First-principles data

## Cu2O(SeO3)-II
r2SCAN meta-GGA results
Bader volume averaged over Cu sites: 11.1 Å3
Bader volume averaged over Se sites: 15.2 Å3
Bader volume averaged over O sites: 12.7 Å3

## Fe4Rh in R-3m
r2SCAN meta-GGA results
hyperbolic bandwidth: 0.00 eV
mean imaginary part of the interband dielectric function from 800 to 2500 nm: 34